Calculated properties

According to HSE06, F on O's site next to Zr on Hf's site in HfO2 (space group Pca21) has a binding energy E_b for Fermi level at the host's own trapped hole's level (positive means attraction) of 0.00 eV, a binding energy E_b for E_F at midgap (positive means attraction) of 0.00 eV and a binding energy E_b for neutral pair from neutral constituents (positive means attraction) of 0.33 eV.
According to r2SCAN, a substitutional Si impurity at the Ga site complexed with a substitutional B impurity at the Ga site in hexagonal GaN has a binding energy E_b for B_Ga⁰ + Si_Ga⁺ -> (B_Ga–Si_Ga)⁺ (positive means attraction) of -0.07 eV.
At the HSE06 level, a substitutional Y impurity at the Zr site complexed with a substitutional Y impurity at the Zr site in monoclinic O2Zr (space group P21/c, No. 14) shows a binding energy E_b for Y_Zr⁰ + Y_Zr⁰ -> (Y_Zr–Y_Zr)⁰ (positive means attraction) of 1.16 eV and a binding energy E_b for Y_Zr⁻ + Y_Zr⁻ -> (Y_Zr–Y_Zr)²⁻ (positive means attraction) of -0.15 eV.
At the HSE06 level, a missing Sb atom complexed with a substitutional Zn impurity at the Ga site in cubic GaSb (remark: the host may rearrange around Zn_Ga–v_Sb(-2); v_Sb(-1) can rearrange into a lower defect; v_Sb can rearrange into a lower defect) shows a binding energy E_b for Zn_Ga⁻ + v_Sb⁻ -> (Zn_Ga–v_Sb)²⁻ (positive means attraction) of 0.32 eV.
At the HSE06 level, N on O's site next to S on O's site in β-Ga2O3 (space group C2/m) shows a binding energy E_b for N_O⁺ + S_O²⁺ -> (N_O–S_O)³⁺ (positive means attraction) of 1.28 eV, a binding energy E_b for N_O⁺ + S_O⁰ -> (N_O–S_O)⁺ (positive means attraction) of 1.83 eV and a binding energy E_b for N_O⁻ + S_O⁰ -> (N_O–S_O)⁻ (positive means attraction) of 0.04 eV.
According to PBE0, a missing Ca atom complexed with a substitutional O impurity at the F site in CaF2 (space group Fm-3m, No. 225) (remark: the host may rearrange around O_F–v_Ca(-1); O_F–v_Ca can rearrange into a lower defect; the host may rearrange around O_F(+1)) has a binding energy E_b for O_F⁺ + v_Ca²⁻ -> (O_F–v_Ca)⁻ (positive means attraction) of 1.80 eV.
According to r2SCAN, a substitutional Mg impurity at the B site complexed with a substitutional C impurity at the N site in h-BN (remark: C_N–Mg_B(-2) has rearranged away from the named sites) has a binding energy E_b for C_N⁻ + Mg_B⁻ -> (C_N–Mg_B)²⁻ (positive means attraction) of 0.39 eV.
According to r2SCAN, a substitutional Zn impurity at the Ga site complexed with a substitutional Zn impurity at the Ga site in zinc-blende GaP (space group F-43m, No. 216) has a binding energy E_b for Zn_Ga⁻ + Zn_Ga⁻ -> (Zn_Ga–Zn_Ga)²⁻ (positive means attraction) of -0.35 eV.
According to r2SCAN, a substitutional P atom complexed with a substitutional C atom in diamond cubic Si (space group Fd-3m, No. 227) has a binding energy E_b for C_Si⁰ + P_Si⁺ -> (C_Si–P_Si)⁺ (positive means attraction) of -0.69 eV.
At the HSE06 level, Cl on C's site next to a vacancy of C in 4H-SiC (space group P63mc) (remark: Cl_C–v_C(0) has rearranged away from the named sites) shows a binding energy E_b for neutral pair from neutral constituents (positive means attraction) of 3.08 eV.
At the PBE0 level, a substitutional F impurity at the O site complexed with a substitutional Al impurity at the Ga site in GaInO4Zn (space group P2/m, No. 10) (atomically ordered alloy) shows a binding energy E_b for Al_Ga⁰ + F_O⁺ -> (Al_Ga–F_O)⁺ (positive means attraction) of 0.08 eV.
At the PBE0 level, Ge on Al's site next to Ti on Al's site in alpha-Al2O3 (space group R-3c) shows a binding energy E_b for Ge_Al⁺ + Ti_Al⁺ -> (Ge_Al–Ti_Al)²⁺ (positive means attraction) of -0.37 eV, a binding energy E_b for Ge_Al⁺ + Ti_Al⁰ -> (Ge_Al–Ti_Al)⁺ (positive means attraction) of 0.08 eV, a binding energy E_b for Ge_Al⁻ + Ti_Al⁰ -> (Ge_Al–Ti_Al)⁻ (positive means attraction) of 0.17 eV and a binding energy E_b for Ge_Al⁻ + Ti_Al⁻ -> (Ge_Al–Ti_Al)²⁻ (positive means attraction) of -0.29 eV.